DFT results

- RhTeCl (space group #12): r2SCAN effective mass of electrons 0.54 m0
- Ag2WS4 (space group I-42m): r²SCAN+rVV10 effective mass of electrons 1.99 m0
- HgSi₂O₄ (space group #166): r2SCAN effective mass of electrons 0.59 m0
- CsHgCl₃ (space group #140): r²SCAN+rVV10 effective mass of electrons 0.63 m0
- Si₂H (space group #166): r2SCAN effective mass of electrons 0.32 m0
- CuGeSiP₃ (space group #9): r²SCAN+rVV10 effective mass of electrons 0.23 m0
- HfSe₃ (space group #11): r2SCAN effective mass of electrons 0.32 m0
- MoTeS (space group #186): r2SCAN effective mass of electrons 0.51 m0
- Sr₂GaNbO₆ (space group #139): r²SCAN+rVV10 effective mass of electrons 1.45 m0
- B3PS2 (space group R3m): r²SCAN+rVV10 effective mass of electrons 0.42 m0
- NbHTe₂ (space group #160): r²SCAN+rVV10 effective mass of electrons 0.50 m0
- Ag2CO3 (space group P21/m): r2SCAN effective mass of electrons 0.72 m0
- KCaI₃ (space group #62): r²SCAN+rVV10 effective mass of electrons 0.80 m0
- ordered ZrI₁.₅Cl₀.₅ (space group #8): r2SCAN effective mass of electrons 1.16 m0
- As₂Te₂Se (space group #166): r2SCAN effective mass of electrons 0.13 m0
- Tl2GeAs2S6 (space group P-3): r2SCAN effective mass of electrons 0.38 m0
- La2GeI2 (space group R-3m): r2SCAN effective mass of electrons 0.48 m0
- ScI3 (space group P63/mmc): r²SCAN+D4 effective mass of electrons 1.04 m0
- 1T-Sc₂CCl₂: r²SCAN+rVV10 effective mass of electrons 0.62 m0
- Cs₂RhTlH₆ (space group #225): r2SCAN effective mass of electrons 0.52 m0
- HgSb₂S₄ (space group #12): r²SCAN+D4 effective mass of electrons 0.51 m0
- Li2ThN2 (space group P-3): r2SCAN effective mass of electrons 1.48 m0
- ZnInPS (space group #160): r2SCAN effective mass of electrons 0.16 m0
- SiS₂ (space group #115): r2SCAN effective mass of electrons 0.45 m0
- ordered In₀.₅Ga₀.₅S (space group #160): r²SCAN+rVV10 effective mass of electrons 0.21 m0
- Na₂Ca₃AuSb₃ (space group #38): r2SCAN effective mass of electrons 0.23 m0
- Mg₃Ga₄Se₉ (space group #164): r²SCAN+rVV10 effective mass of electrons 0.16 m0
- KNaCdO2 (space group C2/c): r2SCAN effective mass of electrons 0.38 m0
- LiZn₂ScO₄ (space group #166): r2SCAN effective mass of electrons 0.39 m0
- SnI₂ (space group #164): r²SCAN+rVV10 effective mass of electrons 0.36 m0
- RbPb₂Ta₃O₁₀ (space group #38): r2SCAN effective mass of electrons 0.61 m0
- chalcopyrite AgFeSe₂: r²SCAN+rVV10 effective mass of electrons 1.59 m0